- V_O with added F near the a-Al₂O₃/a-SiO₂ interface, distance from interface 1 into the amorphous Al₂O₃: 2.6 Å: HSE06 hybrid DFT (remark: one site in one model; this method missed its lab check) isotropic HFCC (27Al) of the atom with the largest spin population, charge state 0 1299.5 MHz